Simulation summary

Hf5 N6 Ta1 (#12)
functional: DFT (r2SCAN)
worst-axis resistivity scaling figure of merit ρ0 × λ: 9.47 ×10⁻¹⁶ Ω m²